PBEsol+U, on the structure from r2SCAN+U gives RuBiO4 in No. 14 an electronic permittivity of 18.05.

DFT-HSE06 predicts that WSrBa2O6 in No. 148 has a calculated band gap of 4.50 eV.

r2SCAN+rVV10 gives AlBe2CuTe4 in No. 82 an energy of formation of -0.42 eV per atom.

DFT-r2SCAN gives rhombohedral Nb2PbO6 in No. 160 an energy of formation of -2.60 eV per atom.

DFT-r2SCAN gives Sr4Ra2Ge3N4 in No. 68 a net moment of 0.00 μB per atom.

DFT-r2SCAN gives Pb3ZnLa2Ba3 in No. 193 a bulk modulus of 32 GPa.

r2SCAN+rVV10 gives HfSc2MgDy6S14 in No. 6 a density of 5.68 g/cm³, an energy above competing phases of 26 meV/atom and a states at Fermi level of 0.20 per eV per atom.

DFT-r2SCAN gives chalcopyrite FeAgSe2 an energy of formation of -0.32 eV per atom.

r2SCAN+U gives Cu2Pr2O5 in No. 55 a volume of 12.4 Å³ per atom.

r2SCAN+rVV10 gives Au6Sc5LuSb8 in No. 160 a calculated band gap of 0.00 eV.

DFT-HSE06 gives AuPtAgO4 in No. 10 (temperature: 300) a lattice thermal conductivity in its best direction at 300 K by the Boltzmann equation in HSE06 of 104.98 W/(m K), a mean lattice thermal conductivity with one isotope of each element at 300 K by the Boltzmann equation in HSE06 of 54.03 W/(m K), a share of the heat-carrying phonons' scattering that is by four-phonon collisions at 300 K by the Boltzmann equation in HSE06 of 10.0 %, a free path beyond which half of the heat is carried at 300 K by the Boltzmann equation in HSE06 of 125.5 nm, a lattice thermal conductivity along a at 300 K by the Boltzmann equation in HSE06 of 34.14 W/(m K) and a lattice thermal conductivity along b at 300 K by the Boltzmann equation in HSE06 of 104.98 W/(m K).

DFT-r2SCAN gives ZnSi22P6H6 in R-3 an energy of formation of -0.01 eV per atom.

DFT-r2SCAN predicts that AlBe3CuO5 in No. 160 (temperature: 300) has a lattice thermal conductivity in its best direction at 300 K by the Boltzmann equation in r2SCAN of 116.35 W/(m K), a mean lattice thermal conductivity with one isotope of each element at 300 K by the Boltzmann equation in r2SCAN of 92.12 W/(m K), a share of the heat-carrying phonons' scattering that is by four-phonon collisions at 300 K by the Boltzmann equation in r2SCAN of 4.4 %, a free path beyond which half of the heat is carried at 300 K by the Boltzmann equation in r2SCAN of 53.0 nm, a lattice thermal conductivity along a at 300 K by the Boltzmann equation in r2SCAN of 116.35 W/(m K) and a lattice thermal conductivity along b at 300 K by the Boltzmann equation in r2SCAN of 116.35 W/(m K).

DFT-PBEsol gives Ga5ZnP6 in No. 8 a volume of 19.9 Å³ per atom.

r2SCAN+rVV10 predicts that Ti5Sc2Ge2N10 in No. 164 has a density of 5.16 g/cm³, an energy above competing phases of 29 meV/atom, a cohesive energy of 6.27 eV/atom and a states at Fermi level of 0.24 per eV per atom.

DFT-r2SCAN gives the (110) surface of MnFe2CoAl4 in P4/mmm a surface energy of 1.89 J/m².

DFT-r2SCAN gives SnSe in Pnma (carriers: electrons, per-atom: 0.05) a superconducting temperature with 0.05 electrons per atom in r2SCAN of 1.9 K, a superconducting temperature by anisotropic theory with 0.05 electrons per atom in r2SCAN of 2.3 K, an electron-phonon coupling λ with 0.05 electrons per atom in r2SCAN of 0.55 and a logarithmic mean energy of the phonons that couple with 0.05 electrons per atom in r2SCAN of 10.0 meV.

r2SCAN+U gives FeYO3 in No. 161 a net moment of 0.00 μB per atom.

r2SCAN+rVV10 predicts that NaAsSeS in No. 9 has a net moment of 0.00 μB per atom.

Boltzmann equation in r2SCAN gives V5Se2S6 in No. 12 a share of the lattice thermal conductivity that is tunnelling between modes at 300 K by the Boltzmann equation in r2SCAN of 2.00 % and a mean width of the phonons, as a share of their frequency, at 300 K by the Boltzmann equation in r2SCAN of 0.90 %.

DFT-r2SCAN gives Be2MgO3 in No. 36 (temperature: 300) a lattice thermal conductivity along c at 300 K by the Boltzmann equation in r2SCAN of 39.31 W/(m K).

r2SCAN+rVV10 predicts that CuI in No. 12 has a density of 5.74 g/cm³, an energy above competing phases of 11 meV/atom and a cohesive energy of 2.98 eV/atom. When CuI (F-43m) is measured, the cohesive energy is 124.6 kcal/mol (298 K). When CuI (marshite, γ, sphalerite type, F-43m) is measured, the density is 5.68 g/cm³.

DFT-r2SCAN predicts that L12 Pd3Ti in No. 221 has a density of 10.33 g/cm³, an energy above competing phases of 9 meV/atom, a cohesive energy of 4.90 eV/atom and a states at Fermi level of 0.30 per eV per atom.

DFT-r2SCAN predicts that Re2Bi2O7 in No. 227 has a density of 10.43 g/cm³, an energy above competing phases of 111 meV/atom and a cohesive energy of 5.00 eV/atom.